Calculated properties

When Cd2Ta2O7 (Fd-3m) (-1.5% biaxial strain in the (001) plane) is calculated with HSE06@PBE, the theoretical Eg^dir is 4.125 eV.
When a nanosheet of ordered W0.5Mo0.5S2 (+0.75% uniaxial strain in its plane, at right angles to a shortest lattice vector) is calculated with LDA, the theoretical Eg^dir is 1.684 eV.
We ran HSE06@PBE on aluminum chloride (AlCl3) (C2/m, No. 12) (+1.2% biaxial strain in the (001) plane) and found that its theoretical Eg^dir is 6.689 eV.
We ran GW (G₀W₀@LDA) on cubic cesium tin bromide (Pm-3m, No. 221) and found that its theoretical Eg^dir is 1.151 eV.
We ran HSEsol on InAl3N4 (P3m1) and found that its theoretical Eg^dir is 2.438 eV.
When sodium lutetium sulfide (NaLuS2) (R-3m, No. 166) is calculated with PBEsol+D3, the theoretical Eg^dir is 2.985 eV.
We ran PBEsol on rhombohedral BiBa2SbO6 (+0.8% biaxial strain in the (10-10) plane) and found that its theoretical Eg^dir is 2.691 eV.
We ran HSE06@PBE on FeSi-type osmium monosilicide (P213, No. 198) and found that its theoretical Eg^dir is 1.123 eV. Experiment gives it a band gap of 0.34 eV (direct).